DFT results

In(101) [I4/mmm] on a MoB₂(101̄4) [R3̄m] substrate was studied in r2SCAN+rVV10, where its work of separation per unit area equals 1.85 J/m^2, its shortest nearest-neighbor distance across the interface equals 2.38 Å and its contact potential difference Φ(In) − Φ(MoB₂) equals -0.75 eV. YSi₂(103) [I4₁/amd] on a Te₂O₅(100) [P2₁] substrate was studied in r2SCAN+rVV10 (remark: this method failed a lab check: work of separation), where its work of separation per unit area equals 3.00 J/m^2. Within r2SCAN+rVV10, Cu₂CdSiTe₄(103) [I4̄2m] on a HfSe₃(101) [P2₁/m] substrate is found to have a work of separation per unit area of 0.31 J/m^2, a shortest nearest-neighbor distance across the interface of 2.34 Å and an interface dipole of -0.23 eV. Within r2SCAN+rVV10, GaN(101̄0) [P6₃mc] on a MgTe₂(100) [Pa3̄] substrate is found to have a work of separation per unit area of 1.23 J/m^2, a shortest nearest-neighbor distance across the interface of 2.07 Å and an interface dipole of -0.76 eV. BaSnO₃(100) [Pm3̄m] on a BaMg₂Sb₂(0001) [P3̄m1] substrate was studied in r2SCAN+rVV10, where its work of separation per unit area equals 1.91 J/m^2, its shortest nearest-neighbor distance across the interface equals 2.00 Å and its interface dipole equals -0.16 eV. K(110) on a N-terminated ε-TaN-type TaN(112̄1) substrate was studied in r2SCAN+rVV10, where its interface separation energy equals 1.21 J/m^2, its min(W_sep, 2γ_metal) equals 0.26 J/m^2, its θ_c equals 0 deg and its interface distance d_int equals 1.41 Å. Within r2SCAN+rVV10, YSi₂(001) [I4₁/amd] on a BaTiO₃(112̄0) [R3m] substrate (remark: this method failed a lab check: work of separation) is found to have a work of separation per unit area of 1.07 J/m^2. Re(0001) on a MgGa₂O₄(001) substrate was studied in r2SCAN+rVV10 (remark: this method failed a lab check: a work of adhesion's change between two substrates), where its interface separation energy equals 1.14 J/m^2, its min(W_sep, 2γ_metal) equals 1.14 J/m^2 and its θ_c equals 130 deg. Within r2SCAN+rVV10, NaAlF₄(010) [Cmcm] on a Ge₂ON₂(110) [Cmc2₁] substrate is found to have a work of separation per unit area of 0.74 J/m^2, a shortest nearest-neighbor distance across the interface of 1.96 Å and an interface dipole of -1.43 eV. Pmmn CuTe(001) on Pnma Ru4Si3(001) was studied in r2SCAN+rVV10, where its work of separation per unit area equals 1.28 J/m^2, its shortest nearest-neighbor distance across the interface equals 2.61 Å and its contact potential difference Φ(CuTe) − Φ(Ru₄Si₃) equals -0.03 eV. Cu(111) on SrO(001) (rock salt structure) was studied in r2SCAN+rVV10 (remark: this method failed a lab check: a work of adhesion's change between two substrates), where its interface separation energy equals 0.82 J/m^2, its min(W_sep, 2γ_metal) equals 0.82 J/m^2 and its θ_c equals 124 deg. AuSn(0001) [P6₃/mmc] on a PtCoO₂(0001) [R3̄m] substrate was studied in r2SCAN+rVV10, where its work of separation per unit area equals 3.80 J/m^2, its shortest nearest-neighbor distance across the interface equals 2.54 Å and its contact potential difference Φ(AuSn) − Φ(PtCoO₂) equals -0.91 eV. I4/mmm Rb2HgO2(001) on Pa-3 MgSe2(100) was studied in r2SCAN+rVV10, where its work of separation per unit area equals 0.18 J/m^2, its shortest nearest-neighbor distance across the interface equals 3.57 Å and its interface dipole equals -0.78 eV. Within r2SCAN+rVV10, ScAl₃N₄(010) [Cm] [wurtzite (11-20)] on a Ca₃Ti₂O₇(110) [Cmc2₁] substrate is found to have a work of separation per unit area of 2.49 J/m^2, a shortest nearest-neighbor distance across the interface of 1.77 Å and an interface dipole of 0.62 eV. MoC(101̄0) [P6̄m2] on a LaYO₃(100) [Pnma] substrate was studied in r2SCAN+rVV10 (remark: this method failed a lab check: work of separation), where its work of separation per unit area equals 1.83 J/m^2. Within r2SCAN+rVV10, In(101) on a polar orthorhombic hafnia-type HfO₂(210) substrate (remark: this method failed a lab check: a work of adhesion's change between two substrates) is found to have an interface separation energy of 0.75 J/m^2, a min(W_sep, 2γ_metal) of 0.75 J/m^2 and a θ_c of 63 deg.